Compound	Space group	System	Functional	Remark	Result
ZrLaAs2	R-3m, #166	-	DFT-HSE06	-	lowest zone-center optical phonon frequency (negative if imaginary) 116.3 1/cm
K5AuP2	R-3m	-	DFT-r2SCAN	-	lowest zone-center optical phonon frequency (negative if imaginary) 51.63 1/cm
AuLaSO2	P21, #4	(001) in-plane biaxial strain of -1.2%	DFT-PBEsol	-	lowest zone-center optical phonon frequency (negative if imaginary) 43.30 1/cm
HfAg2LiNaS4	P-42m, #111	(001) in-plane biaxial strain of +2%	DFT-PBEsol	-	strain energy 4.622 meV atom⁻¹; mean in-plane normal stress in the tension-positive convention 1.499 GPa
La2O2Te	I4/mmm, #139	-	M06-HF	-	theoretical energy gap 7.55 eV
SnCdSe2	P63mc	-	rev-vdW-DF2	without LO-TO splitting	highest phonon wavenumber at q = 0 (without LO–TO splitting) 197 1/cm
CuAlSnSe4	I-4	-1% biaxial strain in the (001) plane	PET-OMAD-S (machine-learned potential)	without LO-TO splitting	highest phonon wavenumber at q = 0 (without LO–TO splitting) 350 1/cm
half-Heusler PtMgSb	-	(110) in-plane biaxial strain of +1%	HSE12s	-	lowest zone-center optical phonon frequency (negative if imaginary) 132.0 1/cm
F	C2/m, #12	under 4.5 GPa	PBEsol+D3(BJ)	-	lowest zone-center optical phonon frequency (negative if imaginary) 148.2 1/cm
AlBP2	P-4m2	-	DFT (LDA)	-	hole effective mass (harmonic mean over directions) 0.315 m₀
GaAlSe3	Cc	-	DFT-HSE06	-	theoretical energy gap 2.34 eV
W2CuAl	Pmmm	on the lattice of Ti2CuAl	r2SCAN+SOC	-	N(E) within ~0.2 eV of EF 0.552 states/eV per atom; average electron speed at the Fermi level 4.345 10⁵ m/s